Computed values

r²SCAN predicts that NaGa5S9 in P1 (far pair) (remark: doubtful) has an interaction energy of the pair (negative for attraction) of 1.184 eV. HSE predicts that Mn7VB8 in C2 (two solute atoms near each other) (remark: doubtful: it includes the strain energy of another functional's geometry) has an interaction energy of the pair (negative for attraction) of -0.168 eV. TM gives Pb6Sn2Se2AsTe5 in Cm (two solute atoms near each other) (remark: doubtful: it includes the strain energy of another functional's geometry) an interaction energy of the pair (negative for attraction) of -0.155 eV. r2SCAN+SOC gives Ba10Sr5O13Br2 in C2/m (close pair) (remark: doubtful: it includes the strain energy of another functional's geometry) an interaction energy of the pair (negative for attraction) of -0.498 eV. optPBE-vdW gives In7NiSe8 in Cm (middle pair) (remark: doubtful: it includes the strain energy of another functional's geometry) an interaction energy of the pair (negative for attraction) of -0.608 eV. r²SCAN gives an atomically thin sheet of Hf3ZrTiSe9Cl (middle pair) (remark: doubtful: it includes the strain energy of another functional's geometry) an interaction energy of the pair (negative for attraction) of 0.319 eV. GGA-PBEsol gives Cs6Na2Pb7Sb in P1 (dopants far apart) (remark: doubtful) an interaction energy of the pair (negative for attraction) of 0.097 eV. HSE predicts that Hf2Pd2Te7Cl in C2/m (two solute atoms near each other) (remark: doubtful: it includes the strain energy of another functional's geometry) has an interaction energy of the pair (negative for attraction) of -0.151 eV. HSE gives Ag4Zn2Sn2S2Te5I in P1 (two solute atoms near each other) (remark: doubtful: it includes the strain energy of another functional's geometry) an interaction energy of the pair (negative for attraction) of -0.763 eV. SOGGA11 predicts that Nb11ReAl4 in P1 (middle pair) (remark: doubtful: it includes the strain energy of another functional's geometry) has an interaction energy of the pair (negative for attraction) of 0.035 eV. HSE predicts that Sc3Ir6Al2Ga19 in C2 (two solute atoms near each other) (remark: doubtful: it includes the strain energy of another functional's geometry) has an interaction energy of the pair (negative for attraction) of -0.265 eV. MS-PBEl gives Ge7SbSi16 in Pm (middle pair) (remark: doubtful: it includes the strain energy of another functional's geometry) an interaction energy of the pair (negative for attraction) of 0.072 eV.